According to DFT-r2SCAN, AgCuGa2Te3S (Cm) (-1.5% biaxial strain in the (001) plane) (remark: without LO-TO splitting) has a highest zone-center phonon frequency of 308 cm⁻¹.